DFT results

NpLaRb2Te4 (space group P2/m, No. 10)
functional: r2SCAN+rVV10
net moment: 0.00 μB/atom

alpha-dinickel orthosilicate
functional: r2SCAN+U
net moment: 0.00 μB/atom

MnK2Si3O8 (space group P1, No. 1)
functional: r2SCAN+U
net moment: 0.36 μB/atom

SnMn3O6 (space group Pc, No. 7)
functional: r2SCAN+U
net moment: 0.00 μB/atom

AuTi2ZrN (space group P4/mmm, No. 123)
functional: r2SCAN meta-GGA
net moment: 0.00 μB/atom

FeMgY (space group C2/m, No. 12)
functional: r2SCAN meta-GGA
net moment: 0.65 μB/atom

ScCoIr (space group Imma)
functional: r2SCAN meta-GGA
net moment: 0.58 μB/atom

Ag2Cl2F (space group Cc, No. 9)
functional: r2SCAN meta-GGA
net moment: 0.13 μB/atom